Ba1 Bi1 F1 Mg1 (P4/nmm, No. 129), (1 0 1)-oriented surface, Bi termination above MgF, from the bulk band edges / r2SCAN+rVV10 / IP: 4.56 eV
Rb2AgNbS4 (Fddd), Sr on Ag's site / r2SCAN+rVV10 with HSE06 band edges (remark: further charges may be stable) / charge-state transition level (0/+) referenced to the VBM: 2.26 eV / charge-state transition level (0/+) under the CBM: 0.87 eV